First-principles data

- Mo<sub>3</sub>Fe in Pm-3n, (100) surface: PBEsol workfunction 4.42 eV
- barium hexafluorostannate in F-43m: r2SCAN volume 17.8 A^3/atom
- BaGdO in P4/nmm: r2SCAN site magnetic moment (max.) 6.92 μ_B, magnetization 0.00 T, abs(P(E<sub>F</sub>)) 0.00 %, energy of the lowest non-ferromagnetic order relative to the ferromagnetic state -16 meV per magnetic atom
- CuRh(SO<sub>4</sub>)<sub>2</sub> in C2/m: r2SCAN site magnetic moment (max.) 0.30 μ_B, magnetization 0.00 T, abs(P(E<sub>F</sub>)) 100 %
- YB6 in Pm-3m: r2SCAN volume 9.8 A^3/atom
- Sc<sub>2</sub>SnTe<sub>5</sub> in Cm: r2SCAN+rVV10 volume 30.7 A^3/atom
- Ag<sub>4</sub>CdFe<sub>2</sub>SnO<sub>8</sub> in P2/c: r2SCAN net magnetization 0.00 Bohr magnetons per atom
- Cu<sub>2</sub>O(SeO<sub>4</sub>) in C2/c: r2SCAN+U volume 11.6 A^3/atom
- Mn<sub>9</sub>Ir<sub>4</sub>Pd<sub>7</sub> in P4mm: r2SCAN formation energy from the elements -0.47 eV/atom
- CoPd5Si2 in Pmn21: r2SCAN D<sub>calc</sub> 9.45 g/cm3, E<sub>compound</sub> − E<sub>competing</sub> phases 98 meV atom⁻¹, cohesive energy 4.78 eV/atom, total density of states (TDOS) at E<sub>F</sub> 0.28 per eV per atom
- SrIn2GeO6 in Iba2: r2SCAN formation energy from the elements -2.17 eV/atom
- AgPtSe<sub>2</sub> in R3m: r2SCAN+rVV10 volume 21.5 A^3/atom